formula; space group; case; theory; remark; result
gas-phase dissociative ionization e⁻ + InCl(OiPr) → In(OiPr) + Cl⁺ + 2 e⁻; -; -; CCSD(T)//ωB97X-D3(BJ); not checked against measurements; reaction threshold energy from thermochemistry at 0 K 14.85 eV
the gas-phase reaction WH2Cp2 → WH2Cp + Cp; -; -; rev-vdW-DF2//PBE0-D3(BJ); "not checked against measurements; a ground state's spin is unsure"; reaction enthalpy at 298 K 543.5 kJ/mol
hydrogen interstitial near the heterointerface of an amorphous Al2O3 film on amorphous InGa3Zn2O8; -; 0.6 Å into the amorphous InGa3Zn2O8 from interface 1, bonded to 1 O at charge +1, bonded to 1 Ga + 1 Zn at charge -1; DFT-HSE06; "one site in one model; one charge is only metastable; the H stays a proton, with its electrons on the stack's own atoms; not converged with the cell's size; this method missed its lab check"; "Fermi level above the amorphous InGa3Zn2O8 VBM at which charge states +1 and 0 have equal formation energy 5.34 eV; EC − Et (+1/0, a-InGa3Zn2O8) -2.48 eV; Fermi level above the amorphous Al2O3 VBM at which charge states +1 and 0 have equal formation energy 5.08 eV; EC − Et (+1/0, a-Al2O3) 0.35 eV"
MgO; Fm-3m; Sn on Mg's site, charge +2, no free-carrier scattering, 1e20 defects/cm³, 300 K, relaxation-time approximation; r²SCAN + T-matrix and Boltzmann transport; "this method missed its lab check on dopants that give free carriers; the defect's scattering is probably a little low"; "frequency at which the cumulative κL reaches 50% of its total 6.4 THz; Λph at 50% cumulative κph 24 nm"
hydroxylated α-Al2O3(0001), with 15.3 bridging OH per nm²; -; "surface O atom (bonded to 2 Al, and to Ir of the adsorbate; accepting an H bond from O; 0.1 Å below the adsorbate-free surface's top heavy atom) beside the adsorbed product of the step O-H* + Ir(acac)3 → O-Ir(acac)2* + Hacac, coverage 0.73 per nm²"; r²SCAN+rVV10; the product may have lower forms; "minimum bond distance r_min(O–Al) 1.80 angstrom; longest O–Al bond length 1.92 angstrom; surface–adsorbate O–Ir bond length 2.03 angstrom; length of the hydrogen bond accepted from oxygen, measured between H and the acceptor 2.02 angstrom"
clean molybdenum (110) surface; -; "reaction MoO2Cl2 → MoO2Cl2* (between the inhibitors) at a full inhibitor layer of pivalic acid (bound by tBuCOOH → C5H9O* + O* + ½ H2; 2.6 per nm²), 1.54 nm² cell"; r²SCAN+rVV10; "not checked against measurements; the inhibitors move aside, over an unknown barrier"; reaction energy to the adsorbed products, relative to the separated reactants -2.62 eV
atomic O adsorbed on GaN(0001) where three quarters of the top Ga atoms bear OH and one quarter bear H2O; -; coverage 0.95 per nm²; r²SCAN+rVV10; "the slab has an unscreened polarization field; the surface is metastable, as it has a lower form; a bond of the surface opens"; "net QTAIM charge of the adsorbate -0.88 e; ΔE_vac on adsorption 0.14 eV; modulus of the adsorbate's Hirshfeld-projected spin magnetic moment 0.00 μB"
non-crystalline In–Ga–Zn oxide with [In]:[Ga]:[Zn] = 2:3:1; -; O atom (neighbours In at 2.10 Å (which has 5 O), In at 2.13 Å (5 O), In at 2.22 Å (6 O), In at 2.31 Å (6 O)), defect-free, quenched sample 2; LAK ΔSCF on r²SCAN geometries; "not checked against measurements; a learned potential made the glass"; O 1s binding energy relative to the average for oxygen in the defect-free film -0.12 eV
gas-phase reaction MgCl(OH) → MgCl + OH; -; -; a collision-limit estimate on r²SCAN-D4//PBE0-D3(BJ); not checked against measurements; "upper bound on log10(k∞/s⁻¹) at 200 °C -30.9; upper bound on log10(k∞/s⁻¹) at 300 °C -22.6; upper bound on log10(k∞/s⁻¹) at 400 °C -16.8"
an isolated pair of neutral B and Se atoms; -; lowest electronic state found, head-on collision, by centre-of-mass energy; scalar-relativistic LDA; not checked against measurements; "r_min at 1 eV 1.293 angstrom; r_min at 3 eV 1.254 angstrom; r_min at 10 eV 1.155 angstrom; r_min at 30 eV 0.994 angstrom; r_min at 100 eV 0.751 angstrom; r_min at 300 eV 0.538 angstrom"
gas-phase dissociation StBu⁻ → tBu + S⁻; -; parent molecule: tert-butanethiyl radical; ωB97M-V//ωB97X-D3(BJ); not checked against measurements; dissociation energy at 0 K 2.90 eV
SiCl2N(CH3)2 adsorbed on Si-terminated tetragonal MoSi2(112); -; -; r²SCAN+rVV10//rev-vdW-DF2; the same calculation in rev-vdW-DF2 missed its lab check; E_f vs. CH4(g), NH3(g), SiH4(g), HCl(g) and H2(g) -1.91 eV